First-principles data

At the r2SCAN+rVV10 level, a Xe atom (bonded to Hf of the surface) of reacted XeF2 (split into Xe (on Hf) and 2 × F (on Hf)) on hydroxylated (-111) face of monoclinic-phase HfO₂ bearing 2.3 terminal and 2.3 bridging OH groups per square nanometer (coverage = 0.76/nm2) (remark: other products may be lower) shows a Xe–Hf bond length to the surface of 3.50 Å and a height z (z = 0 at the top heavy atom of the adsorbate-free surface) of 1.5 Å.